DFT results

* Ti2PtAuIn2 [P-6m2, no. 187]: DFT-PBEsol c33 225.1 GPa, c44 32.86 GPa, Drude ħω_p (rms average over x, y and z) 4.450 eV, intraband plasma frequency ωp (E ∥ ab) 2.826 eV, Drude plasma energy ħω_p along the c axis 6.591 eV, (ρλ)_avg over directions 10.60 10⁻¹⁶ Ω m²
* CaFe3ZnAl [P2/m, no. 10]: r2SCAN+rVV10 D(E) averaged from about 0.2 eV below to about 0.2 eV above EF 0.648 states/eV per atom, spin polarization around the Fermi energy -28.73 %, maximum spin magnetic moment on a single atom 2.784 Bohr magnetons
* lithium azide (LiN3) [R-3m, no. 166]: DFT-PBEsol (remark: doubtful) harmonic mean of the directional hole effective masses 2.005 m_0
* ordered Sc0.2Al0.8N [I-4m2, no. 119]: r2SCAN+rVV10 (remark: doubtful: it includes the strain energy of another functional's geometry) enthalpy of formation -1.70 eV per atom